{"formula": "amorphous InGaZnO4 with a low mass density of 5.53 g cm⁻³", "case": "O atom (bonded to 1 In, 1 Ga and 1 Zn; 3.22 Å from the defect) at an O vacancy holding one H (charge +1; as H on metal; the missing O was bonded to 2 In and 1 Ga; nearest metals In at 2.1 Å, In at 2.2 Å, Ga at 2.9 Å, Zn at 3.8 Å and Zn at 4.1 Å)", "xc": "HSE06 on r2SCAN geometries", "remark": "such values missed their lab check; a learned potential made the glass", "¹⁷O QCC (C_Q) [MHz]": -5.46}